## bare TiN film surface, (100) orientation, reaction Hf(NMe2)4 → Hf(NMe2)3* + NMe2* (dissociative adsorption), 1.16 nm² supercell
r²SCAN+rVV10 results
remark: crowded by its periodic images; its electronic state is in doubt
transition-state Bader charge of the reacting Ti atom: 1.87 e
transition-state Bader charge of the reacting Hf atom: 2.22 e